First-principles data

Formula & Space group & Theory & Lowest optical phonon at the zone centre (negative if imaginary) [cm⁻¹] \\
\hline
Mg$_{2}$ZrPbO$_{6}$ & R3 & MACE-MPA-0 (machine-learned potential) & 145.4 \\